DFT results

crystal	symmetry	system	method	remark	result
rhombohedral Na2LaO6I	R-3, #148	Cl_O center, 1 in 18	PBEsol	-	net spin magnetization integrated over the cell 1 μB; largest on-site spin moment 0.154 μB
rhombohedral KLuO2	R-3m, #166	Lu_K^0 center, 28-atom cell	TM	doubtful: the moment doesn't fit the electron count, so bands are partly filled on this k-mesh	net spin magnetization integrated over the cell 1.458 μB; largest on-site spin moment 0.521 μB
rhombohedral NaAgF6	R-3, #148	Va_F^0 center, 32-atom cell	vdW-DF-C09	-	net spin magnetization integrated over the cell 1 μB; largest on-site spin moment 0.452 μB
monoclinic HfMnO4	P2/c, #13	F_O center (next to 2 Hf and 1 Mn), 1 in 16	PBEsol	not the ground state	net spin magnetization integrated over the cell 13 μB; largest on-site spin moment 3.173 μB
rhombohedral CdZn3Sn2O8	R-3m, #166	Zn_Sn^0 center, 28-atom cell	TASK	-	net spin magnetization integrated over the cell 1.998 μB; largest on-site spin moment 0.355 μB
monoclinic CuZnP2O7	C2, #5	Cu_P^0 center, 33-atom cell	r²SCAN+D4	-	net spin magnetization integrated over the cell 5 μB; largest on-site spin moment 0.982 μB
SnSSe	I212121	As substituting for Se, 25% As	TASK	-	net spin magnetization integrated over the cell 1 μB; largest on-site spin moment 0.379 μB
monoclinic K4H4Se2Mo5O23	C2, #5	F_O center (site 1 of 24), 1 in 46	PBEsol	-	net spin magnetization integrated over the cell 1 μB; largest on-site spin moment 0.422 μB
orthorhombic Al4NP2As	Pmm2, #25	Va_P^0 center (site 1 of 2), 32-atom cell	SCAN	doubtful: the moment doesn't fit the electron count, so bands are partly filled on this k-mesh	net spin magnetization integrated over the cell 0.853 μB; largest on-site spin moment 0.057 μB
CdHg2SeTe2	I-4m2	Sb substituting for Te, 1 in 10	LDA	doubtful	net spin magnetization integrated over the cell 0.263 μB; largest on-site spin moment 0.059 μB
CsCaP	P4/nmm	K substituting for Ca, 1 in 8	r²SCAN	-	net spin magnetization integrated over the cell 1 μB; largest on-site spin moment 0.169 μB
tetragonal SbVO4	I4_1md, #109	Va_O^0 center (next to 1 Sb and 2 V), 24-atom cell	r²SCAN	-	net spin magnetization integrated over the cell 8 μB; largest on-site spin moment 1.632 μB
monoclinic RbTaSBr4	C2, #5	Va_Br^0 center (2-fold site), 28-atom cell	r²SCAN+D3(BJ)	-	net spin magnetization integrated over the cell 1 μB; largest on-site spin moment 0.398 μB
paramontroseite VO2	-	Pt_V center, 1 in 8	HISS	-	net spin magnetization integrated over the cell 7 μB; largest on-site spin moment 0.882 μB
rhombohedral K4CdBr6	R-3c, #167	Cu_i^0 center, 44-atom cell	r²SCAN	-	net spin magnetization integrated over the cell 1 μB; largest on-site spin moment 0.406 μB
orthorhombic H2MoO3Cl2	Pmn2_1, #31	Ta_Mo center, 1 in 4	TASK	-	net spin magnetization integrated over the cell 1.001 μB; largest on-site spin moment 0.698 μB
rhombohedral ordered Ga0.75Al0.25As	R3m, #160	Pb_Al center (site 2 of 2), 1 in 6	PBEsol	doubtful: it relaxed to a cell whose proportions differ from the given one's by over 8%	net spin magnetization integrated over the cell 0.374 μB; largest on-site spin moment 0.044 μB
monoclinic La3NPSb	P2_1/m, #11	Ce_La center (16-fold site), 1 in 12	r²SCAN	doubtful: the moment doesn't fit the electron count, so bands are partly filled on this k-mesh	net spin magnetization integrated over the cell 0.778 μB; largest on-site spin moment 0.723 μB
rhombohedral PbBrI	R-3m, #166	Br_i^0 center, 24-atom cell	r²SCAN+D3(BJ)	-	net spin magnetization integrated over the cell 1 μB; largest on-site spin moment 0.266 μB
MnB2TiO6	R-3	neutral Li interstitial, 40-atom cell	r²SCAN	-	net spin magnetization integrated over the cell 21 μB; largest on-site spin moment 4.386 μB
scheelite-type YVO4	-	Cd_Y center, 1 in 4	r²SCAN	doubtful	net spin magnetization integrated over the cell 1 μB
rhombohedral SnSb2Te4	R-3m, #166	Pt_Sn center, 1 in 4	PBEsol	doubtful	net spin magnetization integrated over the cell 0.000 μB; largest on-site spin moment 0.000 μB
rhombohedral Pb2AlTaO6	R-3, #148	Ta_Pb^0 center, 40-atom cell	LDA	-	net spin magnetization integrated over the cell 2.943 μB; largest on-site spin moment 1.216 μB
tetragonal KNa2NiO2	I4/mmm, #139	Sn_Ni center, 1 in 5	r²SCAN	doubtful: two programs disagree under PBEsol	net spin magnetization integrated over the cell 5 μB
ilmenite-type ZnTiO3	R-3, #148	Mg_Ti center, 1 in 8	optB86b-vdW	-	net spin magnetization integrated over the cell 1.995 μB; largest on-site spin moment 0.170 μB
orthorhombic Rb2SbF5	Cmcm, #63	Ge_Sb center, 1 in 4	r²SCAN	-	net spin magnetization integrated over the cell 1 μB; largest on-site spin moment 0.181 μB
K3ReH6	Fm-3m	Sr substituting for K (6-fold site), 1 in 12	LAK	-	net spin magnetization integrated over the cell 7 μB; largest on-site spin moment 2.093 μB
triclinic MnCr2S4	P-1, #2	Va_S^0 center (4-fold site), 28-atom cell	LDA	doubtful	net spin magnetization integrated over the cell 0.108 μB; largest on-site spin moment 3.481 μB
monoclinic Sr2PbSnO6	P2_1/c, #14	Va_Sn^0 center, 40-atom cell	r²SCAN+rVV10	-	net spin magnetization integrated over the cell 4 μB; largest on-site spin moment 0.664 μB
monoclinic CsTaP2O8	C2/m, #12	Ge_P center, 1 in 6	r²SCAN+rVV10	-	net spin magnetization integrated over the cell 1 μB; largest on-site spin moment 0.784 μB
rhombohedral K3B6O10Br	R3m, #160	Sr_K center, 1 in 6	PBEsol	-	net spin magnetization integrated over the cell 1 μB; largest on-site spin moment 0.107 μB
trigonal CrTiWN3	P3m1, #156	Ni_Cr center, 1 in 4	HSE06	doubtful: the result may owe much to the strain of another method's geometry	net spin magnetization integrated over the cell 8.157 μB; largest on-site spin moment 2.652 μB